GaIr₂O₆ (P321) / r²SCAN / theoretical band gap 0.00 eV
Rb₂LiCl₃ (Cmcm) / HSE06 / theoretical band gap 6.58 eV
NaAsTe2 (C2/c) / HSE06 / theoretical band gap 1.06 eV
BiSc(BO₃)₂ (R3̄) / HSE06 / theoretical band gap 5.13 eV
AlGeO3 (P-31m) / DD-r2SCANH with spin-orbit coupling / theoretical band gap 6.65 eV
V₂RuPt (Cmmm) / PBEsol / theoretical band gap 0.00 eV
ordered AgInTe₁.₅S₀.₅ (C2) / HSE06 / theoretical band gap 1.03 eV
MgAl₂SiN₄ (Pmn2₁) / HSE06 / theoretical band gap 5.66 eV